| Formula | Space group | Theory | Result |
|---|---|---|---|
| Cu5 Sb1 Si1 | P4/mmm, tetragonal | r²SCAN | resistivity times mean free path along worst axis 19.9 ×10⁻¹⁶ Ω m² |
| HfNb2Te2 | I4/mmm | r²SCAN+rVV10 | unscreened plasma energy of free electrons 3.55 eV; least unscreened plasma energy over polarisations 1.64 eV; lowest plasmon 19.15 eV; sunlight absorbed by an opaque piece 52 %; daylight through a 10 nm film 26 %; width of hyperbolic range 0.00 eV |
| Co5 Ga1 Ni2 | Amm2, orthorhombic | r²SCAN | plasma frequency 4.39 eV; rms Fermi velocity 2.94 ×10⁵ m/s; resistivity times mean free path 12.4 ×10⁻¹⁶ Ω m²; lowest plasma frequency 3.77 eV; highest plasma frequency 5.12 eV; resistivity times mean free path along best axis 10.9 ×10⁻¹⁶ Ω m² |
| Ag3 Au12 Zn1 | P4/mmm, tetragonal | r²SCAN | interband ε2 (3 eV) 8.2; interband ε2 (5 eV) 4.3 |
| Gd2B5 | P21/c | r²SCAN | plasma frequency 1.46 eV; rms Fermi velocity 2.49 ×10⁵ m/s; resistivity times mean free path 62.3 ×10⁻¹⁶ Ω m²; lowest plasma frequency 1.29 eV; highest plasma frequency 1.60 eV; resistivity times mean free path along best axis 52.7 ×10⁻¹⁶ Ω m² |
| C2HAgN4O2 | P21/c | r²SCAN+rVV10 shifted to the HSE06 gap | refractive index at long wavelengths 1.97; electronic permittivity 3.87; refractive index at 589 nm 2.07; birefringence at long wavelengths 0.418; birefringence at 589 nm 0.486; Abbe number 9.4 |
| Ba1 Po3 Sr2 | P-3m1, trigonal | r²SCAN+rVV10 | quadrupole coupling size (Sr) 2.26 MHz; highest NQR line (Sr) 0.376 MHz |
| Ag7 Au2 In2 Sn1 | Imm2, orthorhombic | r²SCAN | field gradient Vzz (In) 9.83 ×10²¹ V/m²; field gradient's asymmetry (In) 0.69; quadrupole coupling size (In) 184 MHz; highest NQR line (In) 29.4 MHz; field gradient Vzz (Sn) -3.29 ×10²¹ V/m²; field gradient's asymmetry (Sn) 0.58 |
| Au8 Bi3 Ge3 | C2/m, monoclinic | r²SCAN | resistivity times mean free path along worst axis 23.2 ×10⁻¹⁶ Ω m² |
| Mo6 Rb1 Se7 | R-3, rhombohedral | r²SCAN | states at the Fermi level 0.35 per eV per atom |
| SnH$_{5}$C$_{2}$PO$_{3}$ | Cc, monoclinic | r²SCAN+rVV10 | mean electron mass 1.30 electron masses |
| Al1 Cr4 Mn5 | P4/mmm, tetragonal | r²SCAN | plasma frequency 3.94 eV; rms Fermi velocity 3.70 ×10⁵ m/s; resistivity times mean free path 13.3 ×10⁻¹⁶ Ω m²; lowest plasma frequency 2.59 eV; highest plasma frequency 4.46 eV; resistivity times mean free path along best axis 10.5 ×10⁻¹⁶ Ω m² |